With hybrid DFT (HSE06), we obtain for Li4Ca(BO3)2 (Pnnm) a theoretical band gap of 6.65 eV.
With DFT (r2SCAN), we obtain for intermetallic Rh8Pd (301) (I4/mmm) a surface energy γ of 2.15 J m⁻².
Calculations on PrCuGe2 (praseodymium copper germanide) (Cmcm) with DFT (r2SCAN) (remark: 4f moments left out) yield a total magnetic moment per atom of 0.00 Bohr magnetons per atom.
In the lab, LiInSe2 (orthorhombic, Pna21) shows a density of 4.47 g/cm³. With DFT (r2SCAN), we obtain for chalcopyrite lithium indium diselenide a mass density of 4.41 g/cm3, an energy above the lowest-energy combination of other phases of -72 meV per atom and an energy of cohesion of 3.31 eV atom⁻¹.
Calculations on BABF (P63/m) with DFT (r2SCAN) yield a mass density of 4.47 g/cm3, an energy above the lowest-energy combination of other phases of -21 meV per atom and an energy of cohesion of 6.21 eV atom⁻¹.
Calculations on CaMn2As2 (P-3m1) with DFT (r2SCAN) yield a mass density of 4.62 g/cm3, an energy above the lowest-energy combination of other phases of -117 meV per atom and an energy of cohesion of 3.77 eV atom⁻¹.
Calculations on Cs3AsS4 (I-43m) with AFQMC on cohesion (with the RPA's size correction) yield an E_coh (AFQMC) of 3.21 eV atom⁻¹ and a ratio of the correlation contribution to the total cohesive energy of 44 %.
Calculations on chalcopyrite BeSiAs2 with AMSET (on r²SCAN's bands) yield an electron mobility μ_n in the solar cell of 999.5 cm²/Vs and a μ_h in the photovoltaic cell of 721.7 cm²/Vs.
Calculations on the (001) surface of stannite Cu2CdSiTe4 (I-42m) with DFT (r2SCAN) yield an E_vac − E_VBM of 4.79 eV.
With DFT (r2SCAN), we obtain for Na2Sr(SO4)2 (R-3m) a mass density of 3.42 g/cm3, an energy above the lowest-energy combination of other phases of 18 meV per atom and an energy of cohesion of 4.67 eV atom⁻¹.
With DFT (r2SCAN), we obtain for intermetallic MgPtBi (F-43m) a mass density of 10.53 g/cm3, an energy of cohesion of 3.83 eV atom⁻¹ and an electronic DOS g(E_F) of 0.37 per eV per atom.
Calculations on Ti5As3 (titanium arsenide) (P63/mcm) with DFT (r2SCAN) yield a mass density of 6.07 g/cm3, an energy above the lowest-energy combination of other phases of 38 meV per atom, an energy of cohesion of 4.97 eV atom⁻¹ and an electronic DOS g(E_F) of 0.66 per eV per atom.
Calculations on Sc7Pt2Te2 (scandium platinum telluride) (Imm2) with r²SCAN+rVV10 (remark: the magnetic order is undecided) yield a total magnetic moment per atom of 0.06 Bohr magnetons per atom.
With r²SCAN+rVV10, we obtain for HfBi (Cmcm) a rigidity modulus of 57 GPa and an E-modulus of 143 GPa.
Calculations on AgCdAlTe3 (silver cadmium aluminum telluride) (Cm) with hybrid DFT (HSE06) yield a theoretical smallest direct gap of 1.34 eV.
Calculations on K2NaGaP2 (potassium sodium gallium phosphide) (Ibam) with hybrid DFT (HSE06) yield a theoretical band gap of 2.16 eV.